| Formula | Symmetry | System | Functional | Remark | Defect formation enthalpy ΔH$_{f}$ [eV] |
|---|---|---|---|---|---|
| Zr2CS MAX phase | P63/mmc | neutral S vacancy, 32-atom cell, from the pure elements | DFT (PBE) | - | 4.0 |
| BGa$_{2}$P$_{3}$ | Cc | B$_{i}^{×}$ center, pure-element reservoirs, 36-atom supercell | PBE+D3(BJ) | doubtful: it includes the strain energy of another functional's geometry | 3.5 |
| AsGa$_{6}$P$_{5}$ | Cm | V$_{Ga}^{×}$ center (site 3 of 6), pure-element reservoirs, 36-atom supercell | PBE+D3(BJ) | doubtful: it includes the strain energy of another functional's geometry | 3.0 |
| As$_{3}$GaIn$_{2}$ | Cm | Ga$_{As}^{×}$ center (next to 2 Ga and 2 In), 30-atom supercell at -1% equibiaxial strain parallel to (001), pure elements as reservoirs | DFT-LDA | doubtful: it includes the strain energy of another functional's geometry | 1.6 |
| CoNi3Si8 | Cmmm | neutral Ni vacancy (site 2 of 2), 24-atom cell, from the pure elements | DFT (PBE) | doubtful: it includes the strain energy of another functional's geometry | 2.4 |
| MoNTi | P31m | Mo$_{i}^{×}$ center, pure-element reservoirs, 27-atom supercell | PET-MAD-S 1.6 (machine-learned potential) | - | 6.4 |
| BGaSb$_{2}$ | P-4m2 | Sb$_{i}^{×}$ center, pure-element reservoirs, 32-atom supercell | SevenNet-0+D3(BJ) (machine-learned potential) | - | 2.4 |
| zinc-blende InAs | F-43m | neutral Cu interstitial, 32-atom cell, In-rich | WC | doubtful: it includes the strain energy of another functional's geometry | 1.9 |
| C$_{2}$SiTa | P3m1 | C$_{Si}^{×}$ center (site 1 of 2), +1.5% biaxial strain in the (0001) plane of the ordered structure, 32-atom supercell, referenced to the pure elements | MACE-MPA-0 (machine-learned potential) | - | 4.6 |
| BiS$_{3}$Sb$_{3}$Te$_{3}$ | - | Bi$_{Te}^{×}$ center (site 2 of 3) in a sheet, pure-element reservoirs, 20-atom supercell | DFT (PBE) | doubtful | 0.9 |
| Mo$_{3}$Ta | R-3m | Ta$_{Mo}^{×}$ center, Ta-rich case, periodic cell with 32 atoms | optB88-vdW | doubtful: it includes the strain energy of another functional's geometry | -0.2 |
| MgZn2O3 | P3m1 | neutral O vacancy (site 3 of 6), 36-atom cell, from the pure elements | MACE-MPA-0 (machine-learned potential) | - | 4.8 |